{"compound": "NbAu4Zn", "space_group": "P4/mmm", "method": "r2SCAN meta-GGA", "remark": "metallic, and in good metals electrons carry most of the heat", "Pugh's ratio B/G": 4.50, "speed of sound (longitudinal) [km s⁻¹]": 3.61, "S-wave velocity VS [km s⁻¹]": 1.49, "mean sound velocity vm [km s⁻¹]": 1.69, "Debye temperature θD [K]": 196, "theoretical minimum κL [W/(m K)]": 0.56}
{"compound": "Rb2NbI5Br", "space_group": "I4mm", "method": "r2SCAN+rVV10 shifted to the HSE06 gap", "real part of the refractive index at 589 nm with the electric field perpendicular to c": 2.42, "index of refraction for c-polarized light (589 nm)": 2.95}
{"compound": "V4Cr3Ga", "space_group": "P4/mmm", "method": "r2SCAN meta-GGA", "heat of formation [eV atom⁻¹]": -0.05}
{"compound": "MoRh6Ga", "space_group": "P4/mmm", "method": "r2SCAN meta-GGA", "width of the hyperbolic region [eV]": 0.00, "average imaginary part of the interband relative permittivity (800–2500 nm)": 67}
{"compound": "Sr8As5Br", "space_group": "I-4", "method": "r2SCAN+rVV10", "average net Bader charge per Sr atom [e]": 1.39, "average net Bader charge per As atom [e]": -2.03, "average net Bader charge per Br atom [e]": -0.92}
{"compound": "IrBiP", "space_group": "P21/c", "method": "r2SCAN meta-GGA", "V/N [Å^3/atom]": 19.9}
{"compound": "Y3FeC3", "space_group": "Cmcm", "method": "r2SCAN meta-GGA", "V/N [Å^3/atom]": 15.9}
{"compound": "Ti3Co2Pt", "space_group": "P4/mmm", "method": "r2SCAN meta-GGA", "real part of the dielectric constant at a wavelength of 633 nm": 9.7, "imaginary part of the dielectric constant at a wavelength of 633 nm": 17}
{"compound": "PbCe2Cl2", "space_group": "P-3m1", "method": "r2SCAN+rVV10", "magnetic moment [μB per atom]": 0.00}
{"compound": "C6H8ClNO", "space_group": "P21/c", "method": "r2SCAN+rVV10", "electron effective mass [mₑ]": 25.00}
{"compound": "Hf4SiC2S", "space_group": "P-6m2", "method": "r2SCAN meta-GGA", "V/N [Å^3/atom]": 15.2}
{"compound": "ZrMnAl", "space_group": "Amm2", "method": "r2SCAN meta-GGA", "electronic DOS at the Fermi energy [per eV per atom]": 0.56}